DFT results

Formula  Symmetry  System  Functional  Theoretical direct gap E_g,dir [eV]
GaInPAs  Pmm2, #25  at 2 GPa  WC  0.326